reaction CuCl* + Al* → AlCl* + Cu* on Al/Cu-terminated η2-CuAl(001) (axes b < c < a) / rev-vdW-DF2 (remark: the saddle is only one stage's, and another may be higher; DFT didn't follow the whole path) / Cu-Cl bond length in the transition state (breaking bond): 2.18 Å / transition-state Cl–Al distance for the bond being formed: 3.09 Å / TS imaginary mode frequency with a frozen slab (absolute value): 59 cm^-1 / q_ads(TS), net Bader charge: -0.53 e / zero-point energy contribution to the forward activation barrier: -0.02 eV